Simulation summary

* monoclinic HfO2 (P21/c), Al on Hf's site next to Zr on Hf's site, charge 0, spin 1/2, about C1 symmetry, nucleus: O with 3 Hf at 2.04 to 2.17 Å, 2.74 Å from the atom with the most spin: r²SCAN on HSE06 geometries (remark: a lower, rearranged state exists; in a test radical the isotropic part was over 25% off the all-electron value) isotropic ¹⁷O hyperfine coupling a -11.5 MHz, axial ¹⁷O hyperfine coupling b (A∥ = a + 2b) -9.30 MHz